formula	symmetry	case	method	remark	result
ScHfCu	P4/nmm	(100)-oriented surface, 4.7 Å thick	r2SCAN	-	average nearest-neighbor distance ⟨d_NN⟩ 2.752 Å; vertical distance between the film's topmost and bottommost nuclei 2.995 Å; shortest interatomic distance d_min 2.705 Å
Mg2Co3CuO6	Pm	-	r2SCAN	not the ground state	degree of spin polarisation around E_F -63.68 %; largest local spin magnetic moment μ_spin 2.674 Bohr magnetons
Lu2Cu2In	P4/mbm	(100) surface, 10.9 Å film	BEEF-vdW	doubtful: it includes the strain energy of another functional's geometry	surface formation energy 1.30 J m⁻²
ZrSnS3Se	Pmn21	Ga_Sn center, 1 in every 4 substituted	rVV10	-	substitutional energy 0.38 eV
Ba2ZnGa3Al4	C222	Cd_Ga center (5-fold site), 1 in every 9 substituted	r2SCAN	-	density of states within about 0.4 eV of the Fermi energy 0.302 states/eV per atom
Li5AlS4	P21/m	neutral Al-on-S antisite (site 2 of 3), 40-atom cell, from the pure elements	r²SCAN+rVV10	-	defect formation enthalpy ΔH_f 6.58 eV
CaLa5	P4/mmm	(110)-oriented surface, 5.1 Å thick	r²SCAN+SOC	-	electron work function 2.75 eV
HfZrCSb	P63mc	V_Hf[0] center, 32-atom cell, chemical potentials of the pure elements	r2SCAN	-	defect formation enthalpy ΔH_f 3.91 eV